[r²SCAN+rVV10] shorted capacitor of polar (Pca21) Hf0.5Zr0.5O2 (001) on Ti-ended TiN(111) and under RuAl(110), 8 cation planes thick, ordered alloy, rock-salt TiN and CsCl-type RuAl strained to fit the film, abrupt single-domain model, polarization counted from cubic fluorite, polarized away from the top interface, planes counted from the interface that the polarization points away from (remark: not checked against measurements; the film became distorted at an interface): polar cation–anion offset (out of plane, cation plane no. 2) = 0.23 Å, polar cation–anion offset (out of plane, cation plane no. 3) = 0.24 Å, polar cation–anion offset (out of plane, cation plane no. 4) = 0.24 Å, polar cation–anion offset (out of plane, cation plane no. 5) = 0.24 Å, polar cation–anion offset (out of plane, cation plane no. 6) = 0.24 Å, polar cation–anion offset (out of plane, cation plane no. 7) = 0.16 Å
[r²SCAN+rVV10] ferroelectric Pca2_1 ZrO₂(001) film sandwiched between Mo(110) electrodes under short-circuit conditions, 8 cation planes thick, bcc Mo strained to fit the film, abrupt single-domain model, polarization counted from cubic fluorite, with 1/2 O removed and 1/2 N added for each outermost cation at its top interface, polarized toward the top interface, planes counted from the interface that the polarization points away from (remark: not checked against measurements): polar cation–anion offset (out of plane, cation plane no. 2) = 0.23 Å, polar cation–anion offset (out of plane, cation plane no. 3) = 0.25 Å, polar cation–anion offset (out of plane, cation plane no. 4) = 0.25 Å, polar cation–anion offset (out of plane, cation plane no. 5) = 0.25 Å, polar cation–anion offset (out of plane, cation plane no. 6) = 0.25 Å, polar cation–anion offset (out of plane, cation plane no. 7) = 0.25 Å
[r²SCAN+rVV10] shorted metal-ferroelectric-metal structure of Pca2_1 ZrO₂(001) with Ti-terminated TiN(111) as top and bottom electrodes, 8 cation planes thick, rock-salt TiN strained to fit the film, abrupt single-domain model, polarization counted from cubic fluorite, with 1/2 O removed for each outermost cation at its top interface, polarized away from the top interface, planes counted from the interface that the polarization points away from (remark: not checked against measurements): polar cation–anion offset (out of plane, cation plane no. 2) = 0.25 Å, polar cation–anion offset (out of plane, cation plane no. 3) = 0.27 Å, polar cation–anion offset (out of plane, cation plane no. 4) = 0.27 Å, polar cation–anion offset (out of plane, cation plane no. 5) = 0.27 Å, polar cation–anion offset (out of plane, cation plane no. 6) = 0.27 Å, polar cation–anion offset (out of plane, cation plane no. 7) = 0.27 Å